| Compound | Space group | Case | Functional | Remark | Result |
|---|---|---|---|---|---|
| MnRh3Al2 | P4/mmm | - | PBEsol | not the ground state | density of states within about 0.2 eV of the Fermi level 0.365 states/eV per atom; spin polarisation near the Fermi level 54.00 %; largest spin moment on one atom 3.642 μB; orbital moment of the most magnetic element 0.014 μB |
| monoclinic Y2CoMnCSi2 | Cm, #8 | - | OFR2 | - | density of states within about 0.2 eV of the Fermi level 0.467 states/eV per atom |
| Mg3VNi4 | R-3m | - | PBEsol | - | density of states within about 0.2 eV of the Fermi level 0.799 states/eV per atom |
| VRh | P4/mmm | +2% uniaxial strain along [100], other dimensions held | optB88-vdW | - | density of states within about 0.2 eV of the Fermi level 1.171 states/eV per atom; mean Fermi velocity 4.166 10⁵ m/s; energy relative to the unstrained cell 6.546 meV/atom; uniaxial stress, positive in tension 7.362 GPa |
| FeCoPd6 | P4/mmm | -0.75% biaxial strain in the (001) plane | HSE06 | - | density of states within about 0.2 eV of the Fermi level 0.452 states/eV per atom; spin polarisation near the Fermi level -55.14 %; largest spin moment on one atom 3.807 μB |
| hexagonal Be2Hf | P6/mmm, #191 | - | LAK | - | density of states within about 0.2 eV of the Fermi level 0.464 states/eV per atom; mean Fermi velocity 6.025 10⁵ m/s |
| tetragonal Hf2Pb | I4/mcm, #140 | - | HSE06 | doubtful | density of states within about 0.2 eV of the Fermi level 0.241 states/eV per atom |
| TaTi3 | I4/mmm | - | WC | - | density of states within about 0.2 eV of the Fermi level 1.559 states/eV per atom; mean Fermi velocity 3.055 10⁵ m/s |
| orthorhombic Ge2Si2C | Imm2, #44 | (100) in-plane biaxial strain of -3.6%, no out-of-plane cell relaxation | PBEsol | - | density of states within about 0.2 eV of the Fermi level 0.092 states/eV per atom; energy relative to the unstrained cell 36.32 meV/atom; mean in-plane stress, positive in tension -10.27 GPa |
| Sc4PSeS2 | P2/m | +2% biaxial strain in the (100) plane | PBEsol | - | density of states within about 0.2 eV of the Fermi level 0.436 states/eV per atom; energy relative to the unstrained cell 6.760 meV/atom; mean in-plane stress, positive in tension 3.075 GPa |
| GaGeSb | P-3m1 | - | vdW-DF2 | - | density of states within about 0.2 eV of the Fermi level 0.161 states/eV per atom |
| WRu4NiAl2 | R-3m | - | PBEsol | - | density of states within about 0.2 eV of the Fermi level 0.702 states/eV per atom |